Calculated properties

Compound & Space group & Case & Theory & Remark & Relaxation volume (charge 0) [Å³] & Slope of the formation energy with tensile biaxial strain in the (001) plane (charge 0) [meV/%] & Slope of the formation energy with tensile strain under uniaxial stress along [100] (charge 0) [meV/%] \\
\hline
monoclinic HfO2 & P21/c & Si on Hf's site next to Ti on Hf's site, in its lowest form at each charge & DD-r2SCAN & not checked against measurements & -3.4 & 198 & -9 \\